Simulation summary

RPBE ΔSCF on r²SCAN+rVV10 geometries predicts that a Ru atom (bonded to 7 C, and to 2 Al of the surface) of intact adsorbed tricarbonyl(1,3-cyclohexadiene)ruthenium on clean (110)-oriented RuAl surface (adsorption density 1.00 nm⁻²) (remark: its lab check passed, but had no case like this; less sure for a transition metal in a compound) has a binding energy offset of the ruthenium 3d5/2 photoemission peak from the substrate's own peak of 1.57 eV.